DFT results

4H-carborundum (No. 186), technetium-on-silicon substitution (Tc_Si), 4H polytype, charge +1, spin 1, on the quasi-cubic site of Si, about C3v symmetry, nucleus: Tc with 4 C at 1.97 to 1.99 Å, part of the defect and with the most spin by HSE06 (remark: transition-metal guests' couplings missed their lab check; the orbital term is left out, and may be large) -> principal value of A(⁹⁹Tc) smallest in magnitude -204 MHz, ⁹⁹Tc hyperfine A-tensor eigenvalue with the middle absolute value -232 MHz, ⁹⁹Tc HFC tensor principal component (largest in magnitude) -232 MHz, core-electron part of the hyperfine constant A_iso(⁹⁹Tc) -70.7 MHz